hybrid DFT (HSE06) run on monoclinic zirconium(IV) oxide in #14, substitutional Y impurity at the Zr site neighboring a substitutional F impurity at the O site, charge +1, spin 1/2, on the O site with 3 Zr at a mean 2.09 Å, about C1 symmetry, nucleus: O with 3 Zr at 2.07 to 2.18 Å, 2.59 Å from the atom with the most spin finished: p-orbital spin population in the atom's PAW sphere = 0.102 electrons
hybrid DFT (HSE06) run on ordered Hf₀.₅Zr₀.₅O₂ in #7, O interstitial neighboring a substitutional W impurity at the Hf site, polar orthorhombic phase, Hf and Zr in alternate (001) planes, charge -1, spin 1/2, about C1 symmetry, nucleus: O with 1 W at 1.99 Å, 1 Hf at 2.11 Å and 1 Zr at 2.16 Å, part of the defect, 1.99 Å from the atom with the most spin finished: p-orbital spin population in the atom's PAW sphere = 0.027 electrons
hybrid DFT (HSE06) run on hexagonal gallium mononitride, substitutional Mo impurity at the Ga site, charge +2, spin 1/2, about Cs symmetry, nucleus: N with 1 Mo at 1.93 Å and 3 Ga at 2.03 Å, 1.93 Å from the atom with the most spin finished: p-orbital spin population in the atom's PAW sphere = 0.012 electrons
hybrid DFT (HSE06) run on monoclinic HfO2 in P21/c, Si on Hf's site next to Sr on Hf's site, charge -1, spin 1/2, about C1 symmetry, nucleus: O with 1 O at 2.08 Å and 3 Hf at 2.10 to 2.16 Å, with the most spin (remark: this charge is never the stable one) finished: p-orbital spin population in the atom's PAW sphere = 0.434 electrons
hybrid DFT (HSE06) run on hexagonal boron nitride, substitutional C impurity at the B site neighboring a substitutional Be impurity at the B site, at the measured lattice, charge -1, spin 1/2, about Cs symmetry, nucleus: N with 1 C at 1.40 Å and 2 B at 1.44 to 1.46 Å, 1.4 Å from the atom with the most spin finished: p-orbital spin population in the atom's PAW sphere = -0.011 electrons
hybrid DFT (HSE06) run on 2H-aluminium nitride, substitutional Ti impurity at the Al site neighboring a substitutional Si impurity at the Al site, charge +1, spin 1/2, about C1 symmetry, nucleus: N with 3 Al at 1.87 to 1.88 Å and 1 Ti at 2.06 Å, 2.06 Å from the atom with the most spin finished: p-orbital spin population in the atom's PAW sphere = 0.003 electrons
hybrid DFT (HSE06) run on anatase TiO2 in I41/amd, Al on Ti's site next to F on O's site, charge +1, spin 1/2, about C1 symmetry, nucleus: O with 1 Al at 1.84 Å and 2 Ti at 1.90 to 1.98 Å, 2.65 Å from the atom with the most spin (remark: a lower, rearranged state exists) finished: p-orbital spin population in the atom's PAW sphere = 0.033 electrons
hybrid DFT (HSE06) run on α-quartz SiO2 in P3221, Hf on Si's site next to N on O's site, charge +2, spin 1/2, about C1 symmetry, nucleus: O with 1 N at 1.32 Å and 1 Si at 1.74 Å, 1.32 Å from the atom with the most spin finished: p-orbital spin population in the atom's PAW sphere = 0.236 electrons